GGA-PBEsol run on Ni2CoFe (Pmma, no. 51) finished: distance from cobalt to the furthest atom in its first coordination sphere = 2.469 Å
GGA-PBEsol run on Ni2Co3Fe5 (Cmmm, no. 65), biaxially strained by +1% in the (001) plane finished: distance from cobalt to the furthest atom in its first coordination sphere = 2.586 Å, strain along the (001) plane normal = -1.731 %
GGA-PBEsol run on Ir2CoHfSi4 (Pm, no. 6), biaxially strained by -3% in the (001) plane finished: distance from cobalt to the furthest atom in its first coordination sphere = 2.362 Å, strain along the (001) plane normal = 3.348 %
GGA-PBE run on Fe3Co2Ni (P2/m), -1% biaxial strain in the (100) plane finished: distance from cobalt to the furthest atom in its first coordination sphere = 2.957 Å, strain along the (100) plane normal = 0.830 %
GGA-PBEsol run on CoFe7 (P2/m, no. 10), uniaxial [010] strain of -3% finished: distance from cobalt to the furthest atom in its first coordination sphere = 2.437 Å, strain averaged over the two transverse directions = 0.979 %
LDA run on NiCoGe2 (Pmc21, no. 26) finished: distance from cobalt to the furthest atom in its first coordination sphere = 2.812 Å
GGA-PBEsol run on CoMnTa6C8 (C2/m, no. 12), biaxially strained by +1% in the (100) plane finished: distance from cobalt to the furthest atom in its first coordination sphere = 2.066 Å, strain along the (100) plane normal = -0.910 %
GGA-PBE run on NaCoO2 (Pmmn), +1% uniaxial strain along [001] finished: distance from cobalt to the furthest atom in its first coordination sphere = 1.898 Å, strain averaged over the two transverse directions = -0.281 %
GGA-PBEsol run on NiPt2CoSi4 (Pm, no. 6), uniaxial [001] strain of -2% finished: distance from cobalt to the furthest atom in its first coordination sphere = 2.413 Å, strain averaged over the two transverse directions = 0.684 %
GGA-PBE run on Co2Al13Cd (Amm2) finished: distance from cobalt to the furthest atom in its first coordination sphere = 2.780 Å
GGA-PBE run on CoWSi (Amm2, no. 38), uniaxial [010] strain of -0.8% finished: distance from cobalt to the furthest atom in its first coordination sphere = 2.771 Å, strain averaged over the two transverse directions = 0.188 %
GGA-PBEsol run on Fe4CoPt2Ni (Cm), -2.25% biaxial strain in the (001) plane finished: distance from cobalt to the furthest atom in its first coordination sphere = 2.638 Å, strain along the (001) plane normal = 2.686 %
GGA-PBEsol run on Fe2CoPd (Pmmm) finished: distance from cobalt to the furthest atom in its first coordination sphere = 2.946 Å
LDA run on Fe3Co (Cmmm) finished: distance from cobalt to the furthest atom in its first coordination sphere = 2.383 Å
GGA-PBEsol run on CoVSi (Pnma, no. 62), biaxially strained by +3% in the (001) plane finished: distance from cobalt to the furthest atom in its first coordination sphere = 2.289 Å, strain along the (001) plane normal = -2.128 %
GGA-PBEsol run on CoLaO3 (Imma, no. 74), biaxially strained by -3% in the (010) plane finished: distance from cobalt to the furthest atom in its first coordination sphere = 1.980 Å, strain along the (010) plane normal = 3.483 %
GGA-PBEsol run on CoFeB2 (P21/m, no. 11), uniaxial [001] strain of +4.5% finished: distance from cobalt to the furthest atom in its first coordination sphere = 2.150 Å, strain averaged over the two transverse directions = -1.412 %
GGA-PBE run on NiCo2Rh (Pmm2, no. 25), uniaxial [010] strain of -1.2% finished: distance from cobalt to the furthest atom in its first coordination sphere = 2.654 Å, strain averaged over the two transverse directions = 0.328 %
GGA-PBEsol run on AlPtCo2 (Pmmm, no. 47), biaxially strained by +0.8% in the (100) plane finished: distance from cobalt to the furthest atom in its first coordination sphere = 2.697 Å, strain along the (100) plane normal = -0.502 %
r²SCAN run on W2CoPt (Pmm2), at 8 GPa finished: distance from cobalt to the furthest atom in its first coordination sphere = 2.780 Å, volume change = -2.421 %
GGA-PBEsol run on Co2Fe (C2/m, no. 12), uniaxial [001] strain of +0.75% finished: distance from cobalt to the furthest atom in its first coordination sphere = 2.546 Å, strain averaged over the two transverse directions = -0.231 %
r²SCAN run on AuCoNbY (Amm2, no. 38) finished: distance from cobalt to the furthest atom in its first coordination sphere = 2.724 Å
GGA-PBEsol run on Al4CuNi2Co (Pmmm, no. 47), uniaxial [001] strain of +0.75% finished: distance from cobalt to the furthest atom in its first coordination sphere = 2.475 Å
GGA-PBE run on CoB (Pnma), -1.2% uniaxial strain along [010] finished: distance from cobalt to the furthest atom in its first coordination sphere = 2.141 Å, strain averaged over the two transverse directions = 0.415 %